DFT results

crystal & system & method & remark & binding energy (positive if bound) relative to interstitial H 5.2 Å into the amorphous SiO2 (Fermi level at the VBM of Si) [eV] & binding energy (positive if bound) relative to interstitial H 5.2 Å into the amorphous SiO2 (Fermi level at mid-gap of Si) [eV] & binding energy (positive if bound) relative to interstitial H 5.2 Å into the amorphous SiO2 (Fermi level at the CBM of Si) [eV] \\
\hline
Si dangling bond (backed by three O) with added H near the interface of SiO2 on Si(110) & 4.3 Å into the a-SiO$_{2}$ from interface 2 & r²SCAN & one site in one model; a lower structure may be missing; the same calculation in HSE06 missed its lab check & 2.44 & 3.20 & 3.74 \\